Q: What does DFT (PBE) give for GaBAl10N12 (P1)?
A: The energy of formation is -1.24 eV per atom.

Q: What does BLYP give for K2ZnTe2 (#72) (remark: doubtful: it includes the strain energy of another functional's geometry)?
A: The energy of formation is -0.97 eV per atom.

Q: What does r2SCAN meta-GGA give for MgCdCu2O4 (Pm) (remark: doubtful: it includes the strain energy of another functional's geometry)?
A: The energy of formation is -1.21 eV per atom.

Task: estimate the rSCAN result for InGaAl2O6 (#8) (remark: doubtful: it includes the strain energy of another functional's geometry).
Answer: energy of formation -2.63 eV per atom

Task: estimate the PW91 result for WMoGeSi3 (#99) (remark: doubtful: it includes the strain energy of another functional's geometry).
Answer: energy of formation -0.25 eV per atom

Q: What does rev-vdW-DF2 give for a sheet of 1T-TaS2 (P-3m1) (1 layer) (remark: doubtful: it includes the strain energy of another functional's geometry)?
A: The energy of formation is -1.10 eV per atom.

Q: What does RPBE give for Al4SiO8 (C2/m) (remark: doubtful: it includes the strain energy of another functional's geometry)?
A: The energy of formation is -2.69 eV per atom.

Task: estimate the rev-vdW-DF2 result for InGa2Se3 (Cm).
Answer: energy of formation -0.52 eV per atom

Q: What does PBE+D4 give for a freestanding sheet of Sb2SeTe2 (#160) (1-layer slab) (remark: doubtful: it includes the strain energy of another functional's geometry)?
A: The energy of formation is -0.06 eV per atom.

Task: estimate the DFT (PBE) result for InVO3 (#148) (remark: doubtful: it includes the strain energy of another functional's geometry).
Answer: energy of formation -1.72 eV per atom

Q: What does r2SCAN+rVV10 give for cubic Cs3AlF6 (#225)?
A: The energy of formation is -3.47 eV per atom.

Task: estimate the DFT (PBE) result for In3PAsSb (#44).
Answer: energy of formation -0.16 eV per atom

Q: What does DFT (PBE) give for CsVF4 (#189) (remark: doubtful: it includes the strain energy of another functional's geometry)?
A: The energy of formation is -3.15 eV per atom.

Q: What does PBE+D3(BJ) give for Si2CO2 (#119)?
A: The energy of formation is -1.58 eV per atom.

Q: What does PET-MAD-S 1.6 (machine-learned potential) give for LiMg7 (#229)?
A: The energy of formation is -0.01 eV per atom.

Task: estimate the DFT (PBE) result for CuPt-ordered In0.5Al0.5P (#160).
Answer: energy of formation -0.40 eV per atom

Q: What does MACE-MPA-0 (machine-learned potential) give for a freestanding sheet of SnO (#31) (1-layer slab) (remark: doubtful: it includes the strain energy of another functional's geometry)?
A: The energy of formation is -1.30 eV per atom.

Q: What does DFT (PBE) give for PtPdGe2 (Pmc21)?
A: The energy of formation is -0.46 eV per atom.

Task: estimate the DFT (PBEsol) result for Bi2NbVO8 (#119).
Answer: energy of formation -2.08 eV per atom

Q: What does PBE+D3(BJ) give for a sheet of Sb4Se3Te3 (Pmn21) (1 layer)?
A: The energy of formation is -0.08 eV per atom.

Task: estimate the DFT (PBEsol) result for Pb4SnTe5 (#12).
Answer: energy of formation -0.36 eV per atom

Q: What does rev-vdW-DF2 give for a freestanding sheet of CuFeCl4 (#12) (1-layer slab)?
A: The energy of formation is -0.73 eV per atom.

Q: What does RPBE give for ordered Hf0.5Zr0.5Si (#11) (remark: doubtful: it includes the strain energy of another functional's geometry)?
A: The energy of formation is -0.85 eV per atom.

Q: What does SevenNet-l3i5 (machine-learned potential) give for PtGe2 (#58)?
A: The energy of formation is -0.35 eV per atom.

Task: estimate the PET-OMat-S (machine-learned potential) result for CoPdGe2 (Pmn21).
Answer: energy of formation -0.28 eV per atom

Task: estimate the DFT-LDA result for SnGeSi2O8 (#1) (remark: doubtful: it includes the strain energy of another functional's geometry).
Answer: energy of formation -2.35 eV per atom

Q: What does DFT (PBEsol) give for MgCdZn4O6 (P3m1)?
A: The energy of formation is -1.59 eV per atom.

Q: What does DFT (PBEsol) give for Sc3In2GaN6 (#156)?
A: The energy of formation is -0.95 eV per atom.

Q: What does DFT (PBE) give for ordered In0.6Ga0.4P (#119)?
A: The energy of formation is -0.29 eV per atom.

Q: What does SevenNet-0+D3(BJ) (machine-learned potential) give for Ba3Sr3PbSnO2 (#115)?
A: The energy of formation is -1.55 eV per atom.

Task: estimate the DFT (PBE) result for Li2CdSiO4 (#25) (remark: doubtful: it includes the strain energy of another functional's geometry).
Answer: energy of formation -1.86 eV per atom

Q: What does DFT (PBEsol) give for CsSrI2Cl (#6) (remark: doubtful: it includes the strain energy of another functional's geometry)?
A: The energy of formation is -1.97 eV per atom.